HSE06-D3(BJ)//r²SCAN+rVV10 gives MoO2Cl2 adsorbed on a full inhibitor layer of (3-aminopropyl)triethoxysilane (bound by APTES + H* → SiC7H18NO2* + C2H6O; 1.4 per nm²) on amorphous SiO2 film surface with an areal OH density of 4.1/nm² (surface cell area 1.45 nm²) (remark: not checked against measurements; one patch of a glass that a learned potential made; the slab has a lower form) a ΔE_ads for the molecularly adsorbed state (negative = stable) of -1.09 eV.

LAK + Boltzmann transport with a constant mean free path predicts that tetragonal YCo2Si2 [#139] (r2SCAN-relaxed structure) (remark: not checked against measurements) has a Δρ⊥/ρ0 (orbital, averaged over three axes, Bλ = 100 T·nm) of 0.31 %, a Δρ⊥/ρ0 (orbital, averaged over three axes, Bλ = 1000 T·nm) of 12 %, a three-axis-averaged longitudinal orbital magnetoresistance at Bλ = 100 T·nm of 0.15 % and a three-axis-averaged longitudinal orbital magnetoresistance at Bλ = 1000 T·nm of 9.4 %.